Simulation summary

A neutral selenium vacancy (Vac_Se) (site 5 of 5) in a sheet of VPt₂SSe₅ (27-atom cell, from the pure elements) was studied in HSE06, where its formation energy equals 1.25 eV.
A neutral nitrogen vacancy (VN) (next to 4 Hf and 2 Ti) in HfZrTi₂N₄ [P4/mmm] (32-atom cell, from the pure elements) was studied in r2SCAN+SOC, where its formation energy equals 3.72 eV.
A neutral Mg vacancy (next to 1 S and 3 Te) in Mg2Zn5STe6 [R3m] (42-atom cell, from the pure elements) was studied in r2SCAN+rVV10 (remark: doubtful: it includes the strain energy of another functional's geometry), where its formation energy equals 4.04 eV.
Neutral selenium on the tellurium site (SeTe) in a sheet of In₂SSeTe (35-atom cell, from the pure elements) was studied in LDA (remark: doubtful: it includes the strain energy of another functional's geometry), where its formation energy equals -0.51 eV.
Within r2SCAN, neutral aluminum on the ruthenium site (AlRu) in Hf₂RuAl₃ [R-3m] (24-atom cell, from the pure elements) is found to have a formation energy of 0.68 eV.
The neutral platinum self-interstitial (Ptᵢ) in Y₃PtAl₃Ge₂ [P-62m] (27-atom cell, from the pure elements) was studied in r2SCAN, where its formation energy equals 1.76 eV.
Within r2SCAN, a neutral rhodium vacancy (VRh) (site 3 of 3) in Sc₆Rh₅Ge [Immm] (24-atom cell, from the pure elements) is found to have a formation energy of 2.07 eV.
Within PET-OMat-S (machine-learned potential), a neutral interstitial copper atom (Cuᵢ) in Sc₂FeS₄ [I4₁/amd] (28-atom cell, from the pure elements) is found to have a formation energy of 0.56 eV.